Calculated properties

Task: estimate the transition-state theory on HSE06-D3(BJ)//r2SCAN+rVV10 result for the reaction O-AlCl(OH)* + H2O → O-Al(OH)2* + HCl (co-reactant's ligand exchange; following O-H* + AlCl3 → O-AlCl2* + HCl and then O-AlCl2* + H2O → O-AlCl(OH)* + HCl; the grafted Al is bonded to one O and one OH of the surface) on hydroxylated α-cristobalite SiO2(101) (single silanols, 4.9 OH/nm²) (simulation box cross-sectional area: 1.63 nm2) (remark: r2SCAN+rVV10 missed its lab check on barriers; a higher saddle may lie on the way; the products lie above the transition state).
Answer: log10 of the gas-surface reaction rate per available site (s⁻¹) at a reactant partial pressure of 1 Torr and 200 °C 0.4, log10 of the gas-surface reaction rate per available site (s⁻¹) at a reactant partial pressure of 1 Torr and 300 °C 0.6, log10 of the gas-surface reaction rate per available site (s⁻¹) at a reactant partial pressure of 1 Torr and 400 °C 0.8, log10(kf/s⁻¹) at 100 °C starting from the adsorbed pre-reaction complex -0.9, log10(kf/s⁻¹) at 200 °C starting from the adsorbed pre-reaction complex 1.9 and log10(kf/s⁻¹) at 300 °C starting from the adsorbed pre-reaction complex 3.8